Calculated properties

crystal, space group, case, functional, remark, mean density of states in a window of roughly ±0.4 eV centred on EF [states/eV per atom]
NbWS2Se2, P3m1, "neutral S antisite on the Se site (next to 3 Nb), supercell size: 24 atoms", GFN1-xTB (tight binding), -, 0.503
Ge2SbGaTe5, P3m1, -, rSCAN, "doubtful: the average over energy may be far from the value at the Fermi level itself, and can even change the other way", 0.298
InTi2N, P63/mmc, "C substituting for N, 12.5% C", DFT (LDA), -, 0.520
Ba2ZrNbO6, P4/mmm, -, DFT-PBE, -, 0.203
C15 Mo2Zr, Fd-3m, -, AM05, -, 0.645
MoTiS4, P-6m2, "substitutional Sc on the Ti site, site fraction 1/4", DFT (LDA), -, 0.190
Nb2Hf2C2PN, I4/mmm, "neutral N antisite on the P site, supercell size: 32 atoms", DFT-PBEsol, -, 0.399
CuMgAs, P4/nmm, "substitutional Be on the Cu site, site fraction 1/8", vdW-DF-cx, -, 0.136
TaTiSi2, R-3m, "neutral O interstitial, 28-atom cell", DFT-PBEsol, -, 0.532
Al3Cu2Ir, Cmmm, "neutral vacancy on the Ir sublattice, supercell size: 24 atoms", rSCAN, -, 0.222
Sn2Cu3Ni3, Pm, -, DFT-PBEsol, -, 0.520
Al6Zn3Nb4Si3, Pmm2, -, PW91, -, 0.270